First-principles data

Si4C3Ge (space group Amm2), +1% uniaxial strain along [001] | r2SCAN meta-GGA | longest distance from Ge to its first shell of neighbours 2.227 Å | mean transverse strain -0.234 %